Fe2In (P-3m1); WC; near-Fermi-level density of states (DOS, window half-width ≈ 0.2 eV) 0.506 states/eV per atom; avg. Fermi velocity v_F 4.864 10⁵ m/s; spin polarization near the Fermi level -13.00 %; largest local magnetic moment (spin contribution) 2.433 μB
Hf3Al5 (Pmmm); SevenNet-l3i5 (machine-learned potential); average volume per atom 18.1 Å^3/atom